Computed values

formula & symmetry & system & method & static ε$_r$ \\
\hline
ZrBa$_2$Li$_2$S$_5$ & C2/m & -1% biaxial strain parallel to (001) & r²SCAN & 28.0 \\